DFT results

formula  space group  case  functional  remark  result
CoTi  Pm$\bar{3}$m, cubic  $\mathrm{C_{i}}$ migration  r2SCAN  not checked against measurements; run without spin, though r2SCAN and PBEsol would make the crystal ferromagnetic; the whole cell distorts at a saddle, so it may depend much on the cell's size; reaching this path from the most stable site may cost more  3D migration energy barrier E$_{m}$ without zero-point correction 1.22 eV; migration energy for three-dimensional diffusion including zero-point energy 1.18 eV
WC  P-6m2  Ar migration by the interstitial mechanism, at rest Ar takes a site of C and pushes that atom out  r²SCAN+rVV10 on rescaled r²SCAN geometries  not checked against measurements; the small cell strains the interstitial, raising its energy; the small cell strains the saddle, raising its energy  3D migration energy barrier E$_{m}$ without zero-point correction 2.98 eV; 3D diffusion barrier with r2SCAN zero-point correction 2.97 eV
AuAl$_{2}$  Fm$\bar{3}$m, cubic  $\mathrm{P_{i}}$ migration, in its equilibrium configuration P kicks out a host Au atom and occupies its site  r2SCAN  not checked against measurements; the lowest interstitial has a host atom off its site, which may take a high barrier to reach; in the undisturbed crystal it would dissolve less, bind to vacancies more strongly and perhaps move faster; reaching this path from the most stable site may cost more  3D migration energy barrier E$_{m}$ without zero-point correction 1.11 eV; migration energy for three-dimensional diffusion including zero-point energy 1.11 eV
Al3Sc  Pm-3m  Br migration by the interstitial mechanism, at rest Br takes a site of Al and pushes that atom out  PBEsol on rescaled r²SCAN geometries  not checked against measurements; the small cell strains the saddle, raising its energy  3D migration energy barrier E$_{m}$ without zero-point correction 1.13 eV; 3D diffusion barrier with r2SCAN zero-point correction 1.14 eV
NiSi  Pnma  B migration by the interstitial mechanism  r2SCAN  not checked against measurements; the barrier for three-dimensional diffusion is at rougher settings; one hop wasn't confirmed by a DFT saddle, so a barrier may be higher  3D migration energy barrier E$_{m}$ without zero-point correction 1.09 eV; migration energy for three-dimensional diffusion including zero-point energy 1.07 eV
Ru$_{2}$Al$_{3}$  I4/mmm, tetragonal  $\mathrm{P_{i}}$ migration  r2SCAN  not checked against measurements  3D migration energy barrier E$_{m}$ without zero-point correction 2.41 eV; migration energy for three-dimensional diffusion including zero-point energy 2.39 eV
CoSi  P2$_{1}$3, cubic  $\mathrm{S_{i}}$ migration  r2SCAN  not checked against measurements; the small cell strains the interstitial, raising its energy; the small cell strains the saddle, raising its energy  3D migration energy barrier E$_{m}$ without zero-point correction 0.43 eV; migration energy for three-dimensional diffusion including zero-point energy 0.40 eV